Compound, Space group, System, Theory, Remark, Result
CsHfSb, #129, -, r2SCAN+rVV10, -, density of electronic states g(E) within roughly 0.2 eV on either side of the Fermi level 0.976 states/eV per atom
Fe₅Al₃, #229, +1% isotropic strain within the (001) plane, r²SCAN, -, density of electronic states g(E) within roughly 0.2 eV on either side of the Fermi level 0.725 states/eV per atom; spin polarization around the Fermi energy -44.99 %; maximum local spin moment 2.715 μB
Y₄IrSe₃, #65, -, TM, -, density of electronic states g(E) within roughly 0.2 eV on either side of the Fermi level 0.656 states/eV per atom
LaNiGaSi, #63, -, GGA-PBEsol, -, density of electronic states g(E) within roughly 0.2 eV on either side of the Fermi level 0.588 states/eV per atom; shear modulus (VRH average) 55.05 GPa; Young's modulus (Voigt–Reuss–Hill average) 140.2 GPa; Poisson's ratio (Hill) 0.274; polycrystalline longitudinal elastic wave velocity vl 5.143 km s⁻¹; transverse elastic wave velocity in the polycrystal 2.871 km s⁻¹
FeRh4AuGa2, P4/mmm, +1.5% biaxial strain in the (001) plane, HSE, -, density of electronic states g(E) within roughly 0.2 eV on either side of the Fermi level 0.300 states/eV per atom; spin polarization around the Fermi energy -22.37 %; maximum local spin moment 3.656 μB
DyCuPb, P63mc, -, HSE, -, density of electronic states g(E) within roughly 0.2 eV on either side of the Fermi level 0.114 states/eV per atom; spin polarization around the Fermi energy 41.31 %; maximum local spin moment 5.053 μB
LaAuSbBi, #25, "-3% strain along the [001] axis, no transverse cell relaxation", vdW-DF-C09, -, density of electronic states g(E) within roughly 0.2 eV on either side of the Fermi level 0.357 states/eV per atom
Bi₂O₂Te, #139, +0.5% [110] uniaxial strain, TM, -, density of electronic states g(E) within roughly 0.2 eV on either side of the Fermi level 0.050 states/eV per atom
TaMoRuCo₅, #25, -, r²SCAN, -, density of electronic states g(E) within roughly 0.2 eV on either side of the Fermi level 0.735 states/eV per atom
SnAu₂SbBi₂, #8, -, WC, -, density of electronic states g(E) within roughly 0.2 eV on either side of the Fermi level 0.324 states/eV per atom
Y₂Pt₃PdAl₂, #156, -, HSE12s, -, density of electronic states g(E) within roughly 0.2 eV on either side of the Fermi level 0.463 states/eV per atom
NiCo2Ge2, P4/mbm, at 10 GPa, DFT-LDA, -, density of electronic states g(E) within roughly 0.2 eV on either side of the Fermi level 0.654 states/eV per atom
Au₂CuSn₄, #12, -, GGA-PBEsol, -, density of electronic states g(E) within roughly 0.2 eV on either side of the Fermi level 0.329 states/eV per atom
CoNiAl₂, #51, +2% isotropic strain within the (010) plane, DFT-LDA, -, density of electronic states g(E) within roughly 0.2 eV on either side of the Fermi level 0.502 states/eV per atom
RhSn, #12, -, TPSS, -, density of electronic states g(E) within roughly 0.2 eV on either side of the Fermi level 0.268 states/eV per atom; ⟨vF⟩ 4.537 10⁵ m/s
FePt₃Cd₂, #123, at the lattice parameters of FePt₃Zn₂, GGA-PBEsol, -, density of electronic states g(E) within roughly 0.2 eV on either side of the Fermi level 0.588 states/eV per atom; spin polarization around the Fermi energy -52.79 %; maximum local spin moment 2.974 μB
V₂Ir₃Hg, #123, -, vdW-DF3-opt1, -, density of electronic states g(E) within roughly 0.2 eV on either side of the Fermi level 0.963 states/eV per atom
SrPdNiZn5, Imm2, -, r²SCAN, -, density of electronic states g(E) within roughly 0.2 eV on either side of the Fermi level 0.442 states/eV per atom
Ba₂Ni₄Zn₃Ga, #115, at the lattice parameters of Ba₂Au₄Zn₃Ga, DFT-LDA, -, density of electronic states g(E) within roughly 0.2 eV on either side of the Fermi level 0.580 states/eV per atom
GaPbBi₂, #225, -, HSE, doubtful, density of electronic states g(E) within roughly 0.2 eV on either side of the Fermi level 0.559 states/eV per atom; ⟨vF⟩ 10.82 10⁵ m/s
SiAs, Pnnm, at 8 GPa, PBEsol+D3(BJ), -, density of electronic states g(E) within roughly 0.2 eV on either side of the Fermi level 0.261 states/eV per atom
V5Ga2C3, R-3m, -, SG4, -, density of electronic states g(E) within roughly 0.2 eV on either side of the Fermi level 0.513 states/eV per atom
Ir₄CuAl₃, #47, -, GGA-PBEsol, -, density of electronic states g(E) within roughly 0.2 eV on either side of the Fermi level 0.381 states/eV per atom; shear modulus (VRH average) 116.3 GPa; Young's modulus (Voigt–Reuss–Hill average) 302.3 GPa; Poisson's ratio (Hill) 0.299; polycrystalline longitudinal elastic wave velocity vl 5.315 km s⁻¹; transverse elastic wave velocity in the polycrystal 2.843 km s⁻¹
Ga₄NAs₂P, #160, -, DFT-LDA, -, density of electronic states g(E) within roughly 0.2 eV on either side of the Fermi level 0.066 states/eV per atom